Computed values

ZnNiY2 (P21/m, #11) by MACE-MPA-0 (machine-learned potential) => minimum optical phonon frequency ω_min at the Γ point (imaginary modes negative) 65.02 cm-1
SrAlGeH (P3m1), +2% biaxial strain in the (10-10) plane, other dimensions held by r²SCAN => minimum optical phonon frequency ω_min at the Γ point (imaginary modes negative) 111.7 cm-1
In6BAs7 (R3m) by MACE-MPA-0 (machine-learned potential) => minimum optical phonon frequency ω_min at the Γ point (imaginary modes negative) 21.64 cm-1
C18H8N4O2 (P21/c, #14) by rVV10 => minimum optical phonon frequency ω_min at the Γ point (imaginary modes negative) 27.94 cm-1
Lu (P63/mmc, #194), +1.5% uniaxial strain along [11-20] by GGA-PBEsol => minimum optical phonon frequency ω_min at the Γ point (imaginary modes negative) 73.23 cm-1
NbTi2Te4 (C2/m, #12) by PET-OMat-S (machine-learned potential) => minimum optical phonon frequency ω_min at the Γ point (imaginary modes negative) 72.40 cm-1
RuCrV2N4 (P3m1, #156) by SevenNet-0 (machine-learned potential) => minimum optical phonon frequency ω_min at the Γ point (imaginary modes negative) -100.8 cm-1
Co5Rh (P-62m, #189) by GGA-PBEsol => minimum optical phonon frequency ω_min at the Γ point (imaginary modes negative) 157.8 cm-1
AlInHg2Cl4 (Cm, #8) by GGA-PBEsol => minimum optical phonon frequency ω_min at the Γ point (imaginary modes negative) 15.15 cm-1
Al2NiFe (P4/mmm, #123) by GGA-PBEsol => minimum optical phonon frequency ω_min at the Γ point (imaginary modes negative) 199.4 cm-1
La3Mg5ScGa6 (F222) by MACE-MPA-0 (machine-learned potential) => minimum optical phonon frequency ω_min at the Γ point (imaginary modes negative) 59.03 cm-1
TlHF2 (P63/mmc, #194) by SevenNet-0 (machine-learned potential) => minimum optical phonon frequency ω_min at the Γ point (imaginary modes negative) 14.78 cm-1
CS2 (Pnma), at 0.5 GPa by r2SCAN+D3(BJ) => minimum optical phonon frequency ω_min at the Γ point (imaginary modes negative) 25.96 cm-1
AlCd2CuTe4 (I-42m, #121) by PET-MAD-S 1.6 (machine-learned potential) => minimum optical phonon frequency ω_min at the Γ point (imaginary modes negative) 45.98 cm-1
Ni2ZnBr6 (P-31m, #162) by rVV10 => minimum optical phonon frequency ω_min at the Γ point (imaginary modes negative) 67.15 cm-1
Ni4Ir (I4/mmm, #139) by GGA-PBEsol => minimum optical phonon frequency ω_min at the Γ point (imaginary modes negative) 109.1 cm-1
Ti2Fe2Rh2GaAl (P-4m2) by PET-OMat-S+D3(BJ) (machine-learned potential) => minimum optical phonon frequency ω_min at the Γ point (imaginary modes negative) 155.1 cm-1
Cs2Cu2CrTe4 (C2/m) by PET-OMat-S (machine-learned potential) => minimum optical phonon frequency ω_min at the Γ point (imaginary modes negative) 41.97 cm-1
RhLuLiSb (F-43m, #216) by SevenNet-0 (machine-learned potential) => minimum optical phonon frequency ω_min at the Γ point (imaginary modes negative) 101.0 cm-1
Ag2Cs4PAs (Amm2, #38) by PET-MAD-S 1.6 (machine-learned potential) => minimum optical phonon frequency ω_min at the Γ point (imaginary modes negative) 42.93 cm-1
AlW4Mo5 (P4/mmm, #123) by EAM (force field) => minimum optical phonon frequency ω_min at the Γ point (imaginary modes negative) 53.63 cm-1
NaBaAgSnS4 (I-4) by r²SCAN => minimum optical phonon frequency ω_min at the Γ point (imaginary modes negative) 18.75 cm-1
HgMg2SSe2 (Cmc21, #36) by SevenNet-l3i5 (machine-learned potential) => minimum optical phonon frequency ω_min at the Γ point (imaginary modes negative) 35.19 cm-1
Fe4RhPd2Ni (P4/mmm) by MACE-MPA-0 (machine-learned potential) => minimum optical phonon frequency ω_min at the Γ point (imaginary modes negative) 111.3 cm-1